compound & system & method & remark & quadrupole interaction constant C_Q of the ⁷¹Ga nucleus [MHz] & quadrupolar asymmetry \\
\hline
non-crystalline In–Ga–Zn oxide with [In]:[Ga]:[Zn] = 5:1:3 & Ga atom (bonded to 4 O at 1.82 to 1.91 Å), quenched, defect-free, sample ID 4 & DFT (r2SCAN) & such values missed their lab check; a learned potential made the glass & 14.3 & 0.51 \\